First-principles data

BEEF-vdW predicts that C18H10Cl2N2O4 in P2_1/c (pressurized to 4 GPa) has a minimum optical phonon frequency ω_min at the Γ point (imaginary modes negative) of 43.29 cm-1.
PET-OMat-S (machine-learned potential) gives AuCrNNi2 in P4/mmm (remark: not the ground state) a minimum optical phonon frequency ω_min at the Γ point (imaginary modes negative) of 119.5 cm-1.
GGA-PBEsol predicts that Cl6LaLi2Rb in R-3 has a minimum optical phonon frequency ω_min at the Γ point (imaginary modes negative) of 46.81 cm-1.
PET-OMat-S (machine-learned potential) predicts that AuLi3Zn in C2/c has a minimum optical phonon frequency ω_min at the Γ point (imaginary modes negative) of 42.95 cm-1.
SevenNet-0 (machine-learned potential) gives ordered SnS0.2Se0.8 in C2/m a minimum optical phonon frequency ω_min at the Γ point (imaginary modes negative) of -63.40 cm-1.
GGA-PBEsol predicts that Sn2TeO5 in P-421c has a minimum optical phonon frequency ω_min at the Γ point (imaginary modes negative) of 29.22 cm-1.
r²SCAN predicts that MnPd5Sb in P4/mmm has a minimum optical phonon frequency ω_min at the Γ point (imaginary modes negative) of 95.21 cm-1.
GGA-PBEsol predicts that Hf2InO7Y in Imma has a minimum optical phonon frequency ω_min at the Γ point (imaginary modes negative) of -111.8 cm-1.
GGA-PBEsol predicts that KLuTe2 in R-3m has a minimum optical phonon frequency ω_min at the Γ point (imaginary modes negative) of 87.08 cm-1, a ⟨ε_∞⟩ of 7.037, a polarization-averaged long-wavelength refractive index of 2.653 and a refractive index difference n_e − n_o of -0.502.
PET-MAD-S 1.6 (machine-learned potential) gives AtLu3O4 in P4/mmm a minimum optical phonon frequency ω_min at the Γ point (imaginary modes negative) of 32.75 cm-1.
GGA-PBEsol gives IrTi3 in P4/mmm a minimum optical phonon frequency ω_min at the Γ point (imaginary modes negative) of 152.3 cm-1.
MACE-MPA-0 (machine-learned potential) gives Ir3SnY3 in Cmcm a minimum optical phonon frequency ω_min at the Γ point (imaginary modes negative) of 29.55 cm-1.
PET-OMat-S (machine-learned potential) gives Al7Fe2NiRu4 in C2/m a minimum optical phonon frequency ω_min at the Γ point (imaginary modes negative) of 119.8 cm-1.
PET-OMat-S (machine-learned potential) gives Se2SrTe in P4mm a minimum optical phonon frequency ω_min at the Γ point (imaginary modes negative) of 43.35 cm-1.
r²SCAN gives α-Li3N (under biaxial strain of +2% in the (0001) plane) (remark: doubtful: two programs disagree under PBEsol) a minimum optical phonon frequency ω_min at the Γ point (imaginary modes negative) of 66.60 cm-1.
GGA-PBEsol gives CGeLaMo2Si in P4mm a minimum optical phonon frequency ω_min at the Γ point (imaginary modes negative) of 125.7 cm-1.
PET-OMAD-S+D3(BJ) (machine-learned potential) predicts that C5H4N2O2 in P2_1/m has a minimum optical phonon frequency ω_min at the Γ point (imaginary modes negative) of 40.93 cm-1.
PET-MAD-S 1.6 (machine-learned potential) gives CuHfPd2 in P4/mmm a minimum optical phonon frequency ω_min at the Γ point (imaginary modes negative) of 108.0 cm-1.
MACE-MPA-0 (machine-learned potential) predicts that O6SnSrTe in P312 has a minimum optical phonon frequency ω_min at the Γ point (imaginary modes negative) of 111.0 cm-1.
GGA-PBEsol gives RbKZnSe in F-43m a minimum optical phonon frequency ω_min at the Γ point (imaginary modes negative) of 45.96 cm-1.
PET-OMat-S (machine-learned potential) predicts that CuMg2O6Rh in R3 has a minimum optical phonon frequency ω_min at the Γ point (imaginary modes negative) of 170.4 cm-1.
vdW-DF-cx gives Cd2Pb in Fm-3m a minimum optical phonon frequency ω_min at the Γ point (imaginary modes negative) of 91.13 cm-1.
MACE-MPA-0 (machine-learned potential) predicts that CaN2Si in P4/nmm has a minimum optical phonon frequency ω_min at the Γ point (imaginary modes negative) of 151.0 cm-1.
PET-OMat-S (machine-learned potential) predicts that BiNSc3 in Pm-3m has a minimum optical phonon frequency ω_min at the Γ point (imaginary modes negative) of 126.5 cm-1.
PET-OMAD-S (machine-learned potential) gives Zn2TiTe4 in I-42m a minimum optical phonon frequency ω_min at the Γ point (imaginary modes negative) of 46.34 cm-1.
SevenNet-l3i5 (machine-learned potential) predicts that Co4RuSi5 in P4/m (remark: doubtful: it relaxed to a cell whose proportions differ from the given one's by over 8%) has a minimum optical phonon frequency ω_min at the Γ point (imaginary modes negative) of 92.23 cm-1.
PET-OMAD-S (machine-learned potential) predicts that GeSrTe2 in P4/mmm has a minimum optical phonon frequency ω_min at the Γ point (imaginary modes negative) of -119.1 cm-1.
MACE-MPA-0 (machine-learned potential) gives TaWIr6 in P-6m2 a minimum optical phonon frequency ω_min at the Γ point (imaginary modes negative) of 101.7 cm-1.
GGA-PBEsol gives Co3Ga4Mn in P4/mmm a minimum optical phonon frequency ω_min at the Γ point (imaginary modes negative) of 91.79 cm-1.
MACE-MPA-0 (machine-learned potential) gives Ta3Fe2Cu in P4/mmm a minimum optical phonon frequency ω_min at the Γ point (imaginary modes negative) of 59.90 cm-1.
PET-MAD-S 1.6 (machine-learned potential) predicts that HgCd2SnS4 in Cmmm has a minimum optical phonon frequency ω_min at the Γ point (imaginary modes negative) of 50.96 cm-1.
GGA-PBEsol predicts that AuCuPd4Sn2 in Pmmm (under biaxial strain of -3% in the (001) plane) has a minimum optical phonon frequency ω_min at the Γ point (imaginary modes negative) of 53.09 cm-1.